DFT results

r2SCAN predicts that H at the Σ13 (431)[-111] symmetric tilt grain boundary in bcc Mo (interstitial, 0.99 solute atoms per nm²) has a minimum H–Mo separation of 2.03 Å, a QTAIM (Bader) atomic charge of the H solute of -0.46 e and a solute-induced expansion normal to the boundary (relative to the clean boundary) of 0.01 Å.